DFT results

Calculations on a (010)-oriented SnGeS2 surface (Cm, #8) (7.9 Å film) with DFT-LDA yield a VBM depth below vacuum of 5.00 eV. Calculations on a sheet of Janus SnSSe (3 layers) with HSE06@PBE yield a theoretical E_g^dir of 1.685 eV. With AM05, we obtain for a (101)-oriented NiRu surface (P4/mmm, #123) (8.5 Å film) a WF of 4.99 eV. With DFT-LDA, we obtain for the (11-20) surface of MgBe2As2 (P-3m1) (3.8 Å film) an EA of 3.83 eV.